Calculated properties

| formula | symmetry | system | theory | remark | result |
|---|---|---|---|---|---|
| Fe2CoAl4 | I4/mmm, No. 139 | neutral Al_i defect, 28-atom cell | r²SCAN | doubtful: the average over energy may be far from the value at the Fermi level itself, and can even change the other way | average DOS within approximately ±0.4 eV of the Fermi level 0.548 states/eV per atom |
| Ta3V3Co10 | Imm2, No. 44 | - | HSE06 | - | computed energy gap 0.00 eV |
| LaAg2O4 | C2/c, No. 15 | neutral Ag_La defect, 28-atom cell | r²SCAN | - | average DOS within approximately ±0.4 eV of the Fermi level 0.370 states/eV per atom |
| MgSc3Ir2 | - | slab model of the (110) surface, about 9 Å thick (on the ordered crystal's own axes), with Ni for the outermost Ir | r²SCAN | doubtful | average DOS within approximately ±0.2 eV of the Fermi level 0.650 states/eV per atom |